Relaxed structures from a DFT study of interstitial C near the interface of nitrided SiO2 on 4H-SiC(11-20)

They can include metastable forms and reference structures, such as a clean host or a free molecule. Learned potentials proposed many of the starting structures, and made any amorphous part.

A periodic cell (C69H4N12O60Si107, charge +2), relaxed in r2SCAN:
252
Lattice="10.6618 0 0 0 10.0772 0 0.2082 1.0451 27.3764" pbc="T T T"
Si 2.654 0.197 0.601
C 2.745 2.166 0.582
Si 0.968 2.913 0.648
Si 8.026 0.435 0.734
Si 9.961 5.415 0.684
Si 0.939 7.877 0.749
Si 6.221 7.854 0.708
C 6.317 9.726 0.701
Si 6.298 2.894 0.805
N 0.891 4.673 0.849
Si 4.621 5.339 0.82
N 1.019 9.642 0.842
N 7.875 2.185 0.917
N 6.237 4.644 0.916
N 4.648 7.084 0.914
N 10.018 7.166 0.893
C 0.057 2.156 2.133
C 8.953 4.697 2.131
C 3.632 9.691 2.13
Si 0.088 0.268 2.166
Si 5.39 0.295 2.2
Si 3.602 2.778 2.225
Si 8.93 2.808 2.183
C 3.6 4.675 2.241
Si 1.835 5.305 2.202
Si 7.188 5.319 2.212
C 1.887 7.186 2.198
C 7.221 7.204 2.154
Si 3.66 7.788 2.208
Si 8.994 7.828 2.179
C 8.976 9.729 2.156
C 5.365 2.178 2.255
Si 2.73 0.244 3.709
Si 8.081 0.273 3.732
C 2.705 2.142 3.736
Si 0.93 2.779 3.724
C 0.949 4.67 3.748
Si 9.835 5.309 3.729
C 9.843 7.208 3.748
Si 0.97 7.818 3.743
Si 6.31 7.825 3.731
C 0.95 9.71 3.736
C 6.297 9.716 3.728
C 8.077 2.175 3.753
Si 6.284 2.794 3.772
C 6.299 4.687 3.768
Si 4.506 5.301 3.777
C 4.528 7.201 3.769
Si 0.07 0.259 5.276
Si 5.403 0.26 5.269
C 0.059 2.152 5.274
C 5.39 2.154 5.292
Si 3.605 2.771 5.283
Si 8.944 2.783 5.292
C 3.614 4.66 5.3
C 8.95 4.67 5.276
Si 1.833 5.293 5.287
Si 7.172 5.305 5.297
C 1.85 7.189 5.282
C 7.184 7.197 5.277
Si 3.63 7.817 5.29
Si 8.96 7.821 5.283
C 3.622 9.705 5.265
C 8.953 9.707 5.276
C 2.72 2.146 6.823
C 8.053 2.151 6.828
Si 0.939 2.772 6.819
Si 6.271 2.777 6.828
C 0.948 4.659 6.824
C 6.281 4.664 6.831
Si 4.497 5.292 6.834
Si 9.831 5.296 6.82
C 4.509 7.186 6.831
C 9.841 7.187 6.821
Si 0.958 7.811 6.817
Si 6.288 7.816 6.813
C 0.951 9.698 6.823
C 6.281 9.701 6.812
Si 2.728 10.331 6.812
Si 8.062 10.335 6.815
C 7.173 7.183 8.349
Si 5.391 10.33 8.348
C 5.381 2.146 8.356
C 10.715 2.14 8.357
Si 3.6 2.768 8.371
Si 8.932 2.768 8.371
C 3.609 4.656 8.367
C 8.942 4.655 8.359
Si 1.826 5.287 8.364
Si 7.161 5.292 8.367
C 1.841 7.18 8.352
Si 3.619 7.809 8.366
Si 8.952 7.808 8.357
C 3.61 9.697 8.358
C 8.945 9.694 8.355
Si 10.724 10.326 8.366
C 2.709 2.138 9.913
C 8.041 2.138 9.908
Si 0.925 2.757 9.908
Si 6.259 2.768 9.896
C 0.937 4.645 9.897
C 6.272 4.655 9.9
Si 4.491 5.285 9.905
Si 9.817 5.278 9.905
C 4.509 7.18 9.905
C 9.838 7.172 9.889
Si 0.956 7.798 9.892
Si 6.288 7.806 9.889
C 0.944 9.686 9.914
C 6.275 9.692 9.878
Si 2.722 10.32 9.908
Si 8.055 10.323 9.898
C 5.376 2.146 11.422
C 10.699 2.126 11.44
C 8.919 4.638 11.445
C 3.613 4.653 11.438
Si 1.824 5.264 11.436
Si 7.143 5.285 11.445
C 1.845 7.168 11.412
C 7.174 7.179 11.417
Si 8.962 7.798 11.429
C 8.935 9.688 11.434
Si 5.393 10.322 11.413
Si 8.912 2.744 11.466
Si 3.584 2.763 11.461
Si 3.627 7.797 11.45
C 3.605 9.693 11.452
Si 10.713 10.306 11.466
C 6.282 9.685 12.948
C 2.659 2.136 13.037
C 8.012 2.117 13.037
Si 0.881 2.71 13.017
Si 6.243 2.764 12.983
C 0.921 4.615 12.98
C 6.256 4.654 13.017
Si 4.471 5.282 13.005
Si 9.832 5.273 12.963
C 4.545 7.164 13.009
C 9.88 7.16 12.959
Si 0.987 7.778 12.971
Si 6.31 7.791 12.979
Si 2.697 10.329 13.002
Si 8.056 10.291 13.005
C 0.942 9.665 13.051
N 2.004 7.094 14.235
N 10.566 1.977 14.327
N 5.217 2.131 14.256
N 3.481 4.612 14.319
N 7.31 7.125 14.277
N 8.99 9.563 14.333
Si 1.871 5.36 14.418
Si 8.921 7.801 14.442
Si 5.334 10.444 14.369
Si 8.981 2.745 14.542
Si 3.636 2.859 14.471
C 8.982 4.65 14.543
Si 7.222 5.366 14.473
Si 3.578 7.811 14.471
C 3.636 9.675 14.478
Si 10.586 10.293 14.527
H 3.127 10.029 15.385
O 6.326 10.089 15.583
O 0.905 5.14 15.735
H 8.393 2.25 15.805
O 6.423 4.919 15.808
O 9.62 7.088 15.754
Si 9.961 5.478 15.909
O 4.185 7.284 15.882
O 3.139 2.478 15.995
O 0.444 9.729 15.991
O 4.106 4.638 17.146
Si 5.693 5.017 17.228
Si 6.352 9.979 17.163
Si 3.302 3.265 17.417
O 9.507 5.001 17.39
Si 4.6 7.561 17.412
O 5.089 9.086 17.622
O 7.727 9.29 17.591
Si 0.453 9.878 17.612
O 0.185 1.385 17.825
O 6.365 1.37 17.788
O 5.785 6.526 17.789
O 1.842 3.459 18.07
O 6.37 3.962 18.242
O 1.886 9.433 18.234
O 3.347 7.302 18.404
O 4.175 2.472 18.548
O 10.039 9.08 18.545
Si 5.794 2.534 18.716
Si 0.775 2.502 18.8
Si 9.822 4.935 18.967
Si 8.488 9.224 19.003
O 0.407 5.925 19.312
Si 2.671 8.469 19.279
O 10.25 3.42 19.385
O 7.86 7.963 19.793
O 8.575 5.413 19.891
O 1.555 1.654 19.973
O 3.874 9.253 20.034
O 8.236 10.531 19.951
O 6.274 2.304 20.229
O 1.717 7.869 20.451
Si 0.622 6.719 20.705
Si 8.387 6.787 20.752
Si 7.175 1.169 20.951
O 9.864 7.302 21.227
Si 2.235 1.584 21.384
Si 4.53 9.685 21.436
O 6.084 10.126 21.435
O 2.831 3.29 21.488
O 3.622 0.934 21.791
O 1.025 5.654 21.885
O 7.423 6.564 22.02
O 8.007 1.928 22.124
O 1.143 1.292 22.501
C 3.032 3.838 22.542
O 4.289 8.529 22.525
O 9.573 4.148 22.57
Si 8.259 3.259 23.022
O 6.917 4.178 22.968
Si 10.747 5.14 23.11
Si 6.816 5.767 23.306
O 5.294 6.297 23.595
Si 4.946 7.878 23.854
O 10.198 6.345 23.989
O 6.392 8.549 24.048
O 1.093 4.401 24.143
Si 1.118 10.946 24.084
Si 2.39 3.511 24.323
O 1.993 9.654 24.427
O 8.6 2.812 24.546
O 10.254 10.838 24.501
O 7.704 5.962 24.656
O 1.91 2.076 24.824
O 8.898 8.254 25.014
O 7.633 10.531 24.954
Si 9.097 6.656 25.119
O 4.011 8.237 25.135
Si 8.931 1.373 25.197
O 3.648 3.942 25.16
Si 7.454 8.952 25.175
Si 2.863 9.212 25.742
O 9.542 6.137 26.584
O 6.932 8.447 26.613
O 3.405 10.515 26.608
Si 4.086 4.07 26.709
O 1.847 8.432 26.732
O 9.174 1.355 26.782
H 0.459 3.636 26.771
O 5.626 3.524 26.851
O 4.133 5.693 26.895
H 5.987 1.04 27.185

A periodic cell (C69H4N12O60Si107), relaxed in r2SCAN:
252
Lattice="10.6618 0 0 0 10.0772 0 0.2082 1.0451 27.3764" pbc="T T T"
Si 2.624 0.121 0.58
C 2.72 2.091 0.557
Si 0.941 2.843 0.641
Si 8.008 0.359 0.746
Si 9.936 5.35 0.697
Si 6.193 7.772 0.71
C 6.298 9.647 0.703
Si 6.272 2.819 0.791
Si 4.587 5.25 0.777
Si 0.928 7.799 0.777
N 0.994 9.564 0.85
N 7.856 2.113 0.918
N 0.864 4.608 0.852
N 6.212 4.571 0.904
N 4.618 7 0.908
N 10 7.101 0.905
C 0.041 2.095 2.141
C 8.93 4.635 2.139
C 3.612 9.626 2.119
Si 0.073 0.206 2.173
Si 5.37 0.229 2.198
C 5.346 2.114 2.249
Si 3.58 2.711 2.201
Si 8.912 2.745 2.184
C 3.578 4.609 2.217
Si 1.814 5.241 2.202
Si 7.162 5.254 2.204
C 1.87 7.121 2.226
C 7.201 7.14 2.156
Si 3.64 7.721 2.206
Si 8.974 7.768 2.188
C 8.959 9.668 2.17
Si 2.717 0.193 3.706
Si 8.066 0.223 3.741
C 2.693 2.092 3.728
Si 0.918 2.726 3.725
Si 9.821 5.258 3.734
Si 6.295 7.774 3.734
C 0.937 9.661 3.741
C 6.282 9.666 3.73
C 8.062 2.125 3.757
Si 6.269 2.741 3.766
C 0.934 4.619 3.75
C 6.281 4.635 3.764
Si 4.491 5.249 3.761
C 4.514 7.15 3.765
C 9.829 7.158 3.754
Si 0.956 7.768 3.757
Si 0.06 0.221 5.283
Si 5.393 0.22 5.272
C 0.05 2.114 5.279
C 5.381 2.115 5.293
Si 3.6 2.732 5.275
Si 8.939 2.743 5.293
C 3.604 4.622 5.291
C 8.939 4.632 5.28
Si 1.827 5.254 5.285
Si 7.164 5.264 5.293
C 1.842 7.151 5.29
C 7.175 7.159 5.277
Si 3.62 7.778 5.289
Si 8.949 7.781 5.288
C 3.613 9.667 5.262
C 8.945 9.67 5.282
C 2.718 2.12 6.821
C 8.049 2.125 6.832
Si 0.942 2.744 6.817
Si 6.272 2.749 6.825
C 0.943 4.633 6.825
C 6.276 4.638 6.83
Si 4.498 5.264 6.825
Si 9.832 5.268 6.82
C 4.506 7.161 6.827
C 9.838 7.162 6.823
Si 0.953 7.784 6.822
Si 6.282 7.787 6.813
C 0.949 9.673 6.826
C 6.279 9.675 6.813
Si 2.724 10.304 6.812
Si 8.056 10.308 6.819
C 7.175 7.169 8.347
Si 5.391 10.314 8.348
C 5.384 2.131 8.358
C 10.717 2.127 8.357
Si 3.608 2.753 8.363
Si 8.94 2.752 8.368
C 3.611 4.642 8.362
C 8.943 4.641 8.362
Si 1.834 5.272 8.358
Si 7.168 5.276 8.362
C 1.844 7.166 8.353
Si 3.619 7.793 8.362
Si 8.951 7.791 8.355
C 3.614 9.682 8.357
C 8.948 9.681 8.357
Si 10.724 10.311 8.367
C 2.717 2.135 9.911
C 8.048 2.136 9.91
Si 0.938 2.754 9.897
Si 6.271 2.763 9.891
C 0.945 4.643 9.896
C 6.28 4.652 9.902
Si 4.505 5.281 9.895
Si 9.83 5.275 9.901
C 4.517 7.178 9.9
C 9.846 7.17 9.887
Si 0.963 7.794 9.888
Si 6.293 7.801 9.882
C 0.954 9.684 9.916
C 6.284 9.689 9.879
Si 2.729 10.316 9.905
Si 8.062 10.319 9.895
C 10.712 2.136 11.433
C 5.389 2.155 11.424
C 3.627 4.662 11.434
Si 1.842 5.275 11.425
Si 7.16 5.292 11.441
C 1.859 7.181 11.412
C 7.188 7.188 11.413
Si 3.64 7.805 11.443
Si 8.975 7.806 11.421
C 8.949 9.699 11.434
Si 5.405 10.33 11.409
Si 3.6 2.771 11.453
Si 8.927 2.753 11.46
C 8.932 4.647 11.451
C 3.619 9.702 11.452
Si 10.727 10.316 11.464
C 6.3 9.704 12.946
C 8.025 2.14 13.039
C 2.675 2.156 13.035
Si 0.9 2.74 12.996
Si 6.258 2.784 12.98
C 0.942 4.64 12.973
C 6.277 4.674 13.026
Si 4.492 5.3 12.995
Si 9.854 5.296 12.964
C 4.565 7.183 13.007
C 9.901 7.183 12.952
Si 1.008 7.801 12.968
Si 6.33 7.81 12.969
Si 2.719 10.349 13.004
Si 8.074 10.312 12.998
C 0.962 9.691 13.066
N 2.029 7.122 14.236
N 10.577 2.036 14.298
N 5.233 2.158 14.258
N 3.503 4.639 14.309
N 7.337 7.161 14.27
N 9.017 9.597 14.327
Si 1.896 5.385 14.407
Si 8.951 7.838 14.427
Si 5.37 10.472 14.375
Si 8.998 2.789 14.534
Si 3.65 2.886 14.464
Si 7.255 5.405 14.475
Si 3.608 7.835 14.47
C 3.67 9.701 14.485
Si 10.594 10.366 14.522
C 9.011 4.691 14.564
H 3.156 10.052 15.391
O 6.414 10.164 15.565
O 0.938 5.173 15.727
O 9.664 7.141 15.74
H 8.43 2.281 15.802
O 6.49 4.995 15.839
Si 10.004 5.533 15.935
O 4.227 7.327 15.887
O 3.148 2.537 15.992
O 0.416 9.999 16.044
O 4.182 4.695 17.121
Si 6.474 10.055 17.148
Si 5.753 5.089 17.255
Si 3.379 3.325 17.407
Si 4.651 7.655 17.408
O 9.618 5.138 17.459
O 5.199 9.164 17.571
O 7.834 9.353 17.608
Si 0.556 10.16 17.652
O 6.503 1.451 17.764
O 5.801 6.597 17.826
O 2.094 9.793 18.029
O 0.313 1.611 18.105
O 1.977 3.616 18.118
O 6.432 4.039 18.274
O 3.377 7.549 18.4
O 4.278 2.491 18.474
O 10.174 9.272 18.543
Si 5.88 2.584 18.706
Si 0.983 2.739 19.041
Si 10.009 5.179 19.033
Si 8.619 9.35 19.018
Si 2.802 8.864 19.152
O 0.533 6.274 19.276
O 10.465 3.712 19.53
O 8.039 8.095 19.852
O 4.031 9.537 19.945
O 8.313 10.652 19.948
O 8.761 5.597 19.979
O 6.323 2.336 20.225
O 1.664 8.513 20.23
O 1.823 2.124 20.282
Si 0.838 7.188 20.597
Si 8.586 6.955 20.854
Si 7.205 1.195 20.963
O 10.056 7.523 21.298
Si 4.566 9.828 21.437
O 6.158 10.13 21.435
Si 2.323 1.812 21.776
O 3.74 1.055 21.9
O 0.801 5.245 21.981
C 1.677 6.254 22.018
O 7.603 6.665 22.102
O 7.954 1.881 22.216
O 4.286 8.579 22.424
O 1.155 0.928 22.48
O 2.567 3.151 22.669
O 9.632 3.829 22.857
O 6.965 4.229 22.896
Si 8.172 3.179 23.148
Si 6.834 5.806 23.267
Si 10.736 4.859 23.408
O 5.284 6.299 23.433
Si 4.871 7.858 23.748
O 10.096 6.178 24.029
O 6.321 8.495 24.049
Si 0.965 10.794 24.073
Si 2.328 3.297 24.263
O 10.058 10.816 24.398
O 1.161 4.388 24.48
O 1.748 9.482 24.554
O 8.302 2.737 24.706
O 7.596 5.936 24.707
O 1.712 1.928 24.851
O 3.926 8.188 25.037
O 8.843 8.184 25
O 3.646 3.67 25.093
Si 9.019 6.585 25.148
O 7.509 10.437 25.054
Si 8.802 1.295 25.234
Si 7.379 8.851 25.187
Si 2.785 9.107 25.742
Si 4.058 3.95 26.627
O 9.474 6.083 26.616
O 6.895 8.318 26.628
O 3.355 10.422 26.589
O 9.158 1.246 26.8
O 5.606 3.431 26.842
H 0.386 3.558 26.803
O 4.12 5.579 26.84
O 1.884 8.293 26.814
H 5.975 11.044 27.186

A periodic cell (C69H4N12O60Si107, charge +1, net moment 1 μB), relaxed in r2SCAN:
252
Lattice="10.6618 0 0 0 10.0772 0 0.2082 1.0451 27.3764" pbc="T T T"
Si 2.629 0.167 0.607
C 2.719 2.128 0.576
Si 8.011 0.396 0.744
Si 0.943 2.879 0.652
Si 9.949 5.389 0.69
Si 6.188 7.816 0.718
C 6.298 9.688 0.709
Si 6.268 2.852 0.79
Si 4.585 5.285 0.785
Si 0.931 7.839 0.787
N 7.854 2.148 0.912
N 0.872 4.643 0.856
N 6.211 4.605 0.899
N 4.616 7.037 0.911
N 10.005 7.138 0.905
N 1 9.602 0.857
C 0.039 2.126 2.144
C 8.931 4.667 2.125
C 3.615 9.657 2.132
Si 0.072 0.237 2.181
Si 5.372 0.263 2.208
Si 3.581 2.744 2.214
Si 8.91 2.776 2.182
C 3.58 4.64 2.225
Si 1.817 5.272 2.21
Si 7.162 5.284 2.202
C 1.871 7.152 2.23
C 7.201 7.171 2.154
Si 3.641 7.752 2.216
Si 8.975 7.799 2.189
C 8.959 9.699 2.167
C 5.346 2.146 2.251
Si 2.717 0.218 3.718
Si 8.067 0.248 3.743
C 2.692 2.117 3.735
Si 0.917 2.752 3.731
Si 9.82 5.283 3.73
Si 6.295 7.799 3.737
C 0.937 9.686 3.748
C 6.284 9.691 3.734
C 8.062 2.151 3.755
Si 6.27 2.767 3.768
C 0.933 4.644 3.753
C 6.283 4.661 3.762
Si 4.493 5.274 3.767
C 4.515 7.175 3.771
C 9.828 7.183 3.755
Si 0.954 7.793 3.763
Si 0.059 0.24 5.29
Si 5.393 0.24 5.277
C 0.049 2.133 5.283
C 5.38 2.135 5.294
Si 3.599 2.751 5.281
Si 8.938 2.762 5.293
C 3.603 4.641 5.295
C 8.938 4.651 5.277
Si 1.826 5.273 5.289
Si 7.163 5.284 5.292
C 1.84 7.17 5.296
C 7.174 7.178 5.28
Si 3.619 7.797 5.295
Si 8.948 7.801 5.29
C 3.613 9.686 5.271
C 8.944 9.689 5.284
C 2.716 2.134 6.826
C 8.048 2.138 6.832
Si 0.941 2.758 6.821
Si 6.271 2.762 6.826
C 0.942 4.646 6.829
C 6.274 4.651 6.83
Si 4.497 5.278 6.828
Si 9.831 5.281 6.817
C 4.504 7.174 6.833
C 9.836 7.175 6.826
Si 0.951 7.797 6.827
Si 6.28 7.8 6.816
C 0.948 9.686 6.835
C 6.277 9.688 6.818
Si 2.722 10.318 6.819
Si 8.055 10.321 6.822
C 5.382 2.138 8.359
C 10.715 2.134 8.365
Si 3.606 2.76 8.365
Si 8.939 2.759 8.367
C 3.608 4.649 8.366
C 8.94 4.648 8.358
Si 1.832 5.279 8.361
Si 7.166 5.283 8.358
C 1.841 7.174 8.363
C 7.173 7.176 8.351
Si 3.616 7.8 8.366
Si 8.949 7.799 8.357
C 3.611 9.69 8.365
C 8.946 9.687 8.363
Si 5.389 10.322 8.351
Si 10.722 10.318 8.375
C 2.714 2.136 9.915
C 8.046 2.136 9.911
Si 0.936 2.756 9.902
Si 6.269 2.764 9.888
C 0.941 4.645 9.901
C 6.275 4.653 9.898
Si 4.501 5.283 9.896
Si 9.827 5.276 9.893
C 4.513 7.18 9.907
C 9.844 7.171 9.893
Si 0.959 7.796 9.897
Si 6.29 7.802 9.883
C 0.951 9.685 9.932
C 6.282 9.69 9.884
Si 2.726 10.318 9.911
Si 8.059 10.32 9.898
C 5.384 2.149 11.423
C 10.709 2.131 11.446
Si 3.596 2.767 11.449
C 8.927 4.642 11.439
C 3.621 4.659 11.437
Si 1.837 5.271 11.428
Si 7.155 5.288 11.43
C 1.854 7.178 11.427
C 7.185 7.184 11.417
Si 3.634 7.801 11.446
Si 8.972 7.801 11.423
C 8.948 9.692 11.444
Si 5.4 10.325 11.41
Si 8.925 2.748 11.455
C 3.614 9.698 11.463
Si 10.723 10.311 11.479
Si 9.848 5.284 12.941
C 2.671 2.147 13.037
C 8.022 2.125 13.035
Si 0.897 2.728 13.006
Si 6.256 2.775 12.969
C 0.936 4.631 12.98
C 6.266 4.663 13.012
Si 4.482 5.291 12.992
C 4.56 7.173 13.012
C 9.898 7.171 12.963
Si 1.007 7.789 12.987
Si 6.324 7.798 12.967
C 6.298 9.692 12.953
Si 2.719 10.342 13.012
Si 8.071 10.298 12.999
C 0.96 9.68 13.106
N 10.574 2.016 14.328
N 5.239 2.148 14.257
N 3.497 4.626 14.322
N 2.031 7.111 14.268
N 7.322 7.142 14.279
N 9.007 9.577 14.35
Si 1.885 5.371 14.417
Si 8.938 7.811 14.43
Si 5.372 10.467 14.37
Si 8.983 2.772 14.522
Si 3.654 2.872 14.451
C 8.988 4.668 14.517
Si 7.236 5.382 14.451
Si 3.616 7.826 14.473
C 3.674 9.693 14.495
Si 10.573 10.351 14.551
H 3.162 10.048 15.399
O 6.421 10.166 15.57
O 0.904 5.151 15.733
H 8.413 2.286 15.799
O 6.464 4.937 15.808
O 9.63 7.103 15.761
Si 9.957 5.481 15.878
O 4.28 7.358 15.893
O 3.168 2.487 15.98
O 0.322 9.985 16.156
O 4.162 4.659 17.143
Si 6.56 10.069 17.135
Si 5.744 5.037 17.227
O 9.452 4.96 17.341
Si 3.375 3.271 17.391
Si 4.747 7.638 17.403
O 8.017 9.48 17.571
O 5.381 9.105 17.659
Si 0.572 10.143 17.724
O 6.539 1.431 17.812
O 5.851 6.537 17.808
O 1.927 3.487 18.042
O 2.065 9.719 18.134
O 0.203 1.5 18.328
O 6.426 4.006 18.261
O 3.467 7.54 18.393
O 4.273 2.446 18.474
Si 5.872 2.566 18.718
O 10.218 9.068 18.826
Si 9.847 5.16 18.885
O 0.209 6.455 18.884
Si 0.954 2.75 19.083
Si 8.503 9.338 19.084
Si 2.864 8.775 19.213
O 10.479 3.81 19.499
Si 0.244 7.751 19.819
O 7.824 8.047 19.754
O 8.623 5.554 19.88
O 4.019 9.5 20.038
O 8.307 10.61 20.036
O 6.326 2.347 20.24
O 1.682 8.283 20.219
O 1.812 2.195 20.325
Si 8.396 6.897 20.757
Si 7.21 1.253 21.029
O 1.858 5.468 20.973
O 9.901 7.544 21.061
Si 4.57 9.868 21.518
O 6.162 10.195 21.52
Si 2.325 1.871 21.815
O 3.747 1.117 21.907
C 1.416 5.773 22.021
O 7.517 6.666 22.059
O 8.055 1.998 22.175
O 1.167 0.961 22.493
O 4.286 8.622 22.5
O 2.549 3.206 22.702
O 9.659 4.119 22.704
O 6.982 4.26 22.942
Si 8.29 3.309 23.106
Si 10.816 5.125 23.279
Si 6.829 5.834 23.31
O 5.29 6.345 23.508
Si 4.913 7.916 23.821
O 10.151 6.407 23.958
O 6.369 8.559 24.041
Si 0.977 10.826 24.093
Si 2.264 3.376 24.294
O 1.134 4.521 24.409
O 10.073 10.758 24.402
O 1.843 9.56 24.546
O 8.527 2.823 24.632
O 7.675 6.018 24.679
O 1.615 2.021 24.869
O 8.86 8.299 25.036
O 7.514 10.552 25.02
O 3.588 3.727 25.117
Si 9.082 6.704 25.13
O 3.976 8.238 25.104
Si 8.854 1.35 25.217
Si 7.396 8.961 25.201
Si 2.821 9.17 25.78
Si 4.044 3.99 26.647
O 9.54 6.148 26.572
O 6.878 8.402 26.614
O 3.375 10.49 26.608
O 9.163 1.295 26.79
O 5.596 3.471 26.836
H 0.401 3.605 26.8
O 4.112 5.62 26.848
O 1.885 8.352 26.811
H 5.968 11.085 27.196
